| formula | space group | case | functional | result | experiment |
|---|---|---|---|---|---|
| cubic LiMg2Ag | Fm-3m, no. 225 | (331) slab | r2SCAN meta-GGA | surface energy per unit area 0.93 J m⁻² | - |
| rhombohedral molybdenum trioxide | R3c, no. 161 | - | r2SCAN+U | shear modulus 26 GPa; modulus of elasticity 63 GPa | - |
| trigonal Zn2Te3I4 | P-3m1, no. 164 | - | r2SCAN+D4 with the gap of HSE06, with independent particles | 193 nm k value of the film 1.42; index of refraction of the film at 193 nm 2.14 | - |
| ZrBeSi | P63/mmc | (10-11) surface | r2SCAN meta-GGA | work function Φ 3.68 eV | - |
| 2H-aluminum phosphide | - | - | r2SCAN+rVV10 | E_f -0.72 eV per atom | AlP (F-43m): formation enthalpy -39.8 kcal/mol (298 K) |
| monoclinic Pt2Ga2O7 | P2/m, no. 10 | - | r2SCAN meta-GGA | bulk modulus 193 GPa | - |
| cubic MgRhTe | F-43m, no. 216 | - | r2SCAN+rVV10 | calculated band gap 0.00 eV | - |
| hexagonal InTi3N2 | P6_3/mmc, no. 194 | - | r2SCAN meta-GGA | r2SCAN resistivity of a square wire of width 8 nm at 300 K, including any spin-orbit correction 95.7 uOhm cm; electron transport relaxation time τtr at 300 K (Drude model, r2SCAN, incl. any SOC correction) 8.0 fs; electrical resistivity due to phonon scattering at 77 K in the Ziman approximation, using r2SCAN with any correction for spin-orbit interaction 5.57 uOhm cm; ωp (r2SCAN + SOC correction, if any) 2.82 eV; phonon-limited temperature coefficient of resistivity α (300 K) 0.449 % per K; r2SCAN electrical resistivity anisotropy ratio (max/min, including any SOC correction) 1.04 | - |
| cubic Y8O7 | Fm-3m, no. 225 | - | r2SCAN meta-GGA | shear modulus 65 GPa; modulus of elasticity 169 GPa | - |
| K4Sr28Sn11Bi28 | P-4 | - | r2SCAN+rVV10 | shear modulus 12 GPa; modulus of elasticity 32 GPa | - |
| SbSe | P21/m | - | r2SCAN+rVV10 | crystal density 5.81 g/cm3; cohesive energy Ec 2.97 eV per atom | - |
| tetragonal BeAl2GeN4 | I-42m, no. 121 | - | r2SCAN meta-GGA | net spin moment 0.00 μB/atom | - |